First-principles data

crystal, space group, functional, result
Rh3Te4, C2/m, PBEsol, cell length a 12.68 Å; lattice constant b 3.996 Å; c 6.812 Å; volumetric mass density 9.070 g/cm3; mean NN distance 2.628 Å; conventional unit-cell parameter β 119.7 deg
CoPd, P-6m2, PBEsol, cell length a 2.654 Å; c 4.191 Å; volumetric mass density 10.74 g/cm3; mean NN distance 2.596 Å; minimum interatomic distance 2.596 Å